Calculated properties

According to optB86b-vdW on r2SCAN geometries, interstitial beryllium diffusion in Nb in No. 229 (remark: not checked against measurements) has a transition-state solution energy of Be, highest saddle, vs. elemental bulk Be of 2.42 eV. According to optB86b-vdW on r2SCAN geometries, interstitial chromium diffusion in MoSi2 in No. 139 (remark: not checked against measurements; may not be converged with the cell's size) has a transition-state solution energy of Cr, highest saddle, vs. elemental bulk Cr of 6.59 eV. At the PBEsol on r2SCAN geometries level, interstitial palladium diffusion in WSi2 in No. 139 (remark: not checked against measurements; may not be converged with the cell's size) shows a transition-state solution energy of Pd, highest saddle, vs. elemental bulk Pd of 7.57 eV.